DFT results

| Crystal | Space group | Functional | Result |
|---|---|---|---|
| O<sub>5</sub>Se<sub>2</sub>Ti<sub>2</sub>Y<sub>2</sub> | I4/mmm | DFT (r2SCAN) | density-of-states mass of conduction electrons 2.1 m0; conduction-band effective DOS at room temperature 7.4e+19 cm^-3; splitting between the lowest and second-lowest conduction bands 0.02 eV; effective mass (holes) 0.75 m0; hole DOS effective mass 2.4 m0; effective density of states for holes at room temperature 9.6e+19 cm^-3 |
| Ni<sub>2</sub>RhGe (nickel rhodium germanide) | Fmmm | DFT (r2SCAN) | average Bader volume of Ni 10.8 Å^3; average Bader volume of Rh 14.8 Å^3; average Bader volume of Ge 12.2 Å^3 |